Simulation summary

RuPd3Pt2Si3 (Amm2) by BEEF-vdW → electronic DOS in a window of about ±0.2 eV centered on the Fermi energy 0.524 states/eV per atom
B2 PdMn, -2% biaxial strain in the (111) plane by r2SCAN+SOC (remark: not the ground state) → electronic DOS in a window of about ±0.2 eV centered on the Fermi energy 0.499 states/eV per atom, maximum atom-resolved spin moment 4.075 Bohr magnetons, magnitude of the largest atomic orbital magnetic moment 0.025 Bohr magnetons; vs experiment: unstrained PdMn (P4/mmm): ordered moment 4.4 μB (for Mn, neutron diffraction)
TiGe2 (I4/mmm) by SCAN+rVV10 → electronic DOS in a window of about ±0.2 eV centered on the Fermi energy 0.860 states/eV per atom, mean Fermi speed 4.531 10⁵ m/s
Pd2Ge (P63/mmc) by GGA-PBEsol → electronic DOS in a window of about ±0.2 eV centered on the Fermi energy 0.513 states/eV per atom
Cu6ZrY2 (P6/mmm) by DFT-LDA → electronic DOS in a window of about ±0.2 eV centered on the Fermi energy 0.697 states/eV per atom
SnNiPd (P4/nmm) by DFT-LDA → electronic DOS in a window of about ±0.2 eV centered on the Fermi energy 0.260 states/eV per atom
Ni2Ag2In5Bi (P3m1), +3% biaxial strain in the (0001) plane by GGA-PBEsol → electronic DOS in a window of about ±0.2 eV centered on the Fermi energy 0.432 states/eV per atom, strain energy per atom 11.80 meV atom⁻¹, mean biaxial stress (tension positive) 3.040 GPa
MoTiCSi (R3m) by DFT-LDA → electronic DOS in a window of about ±0.2 eV centered on the Fermi energy 0.774 states/eV per atom, mean Fermi speed 3.371 10⁵ m/s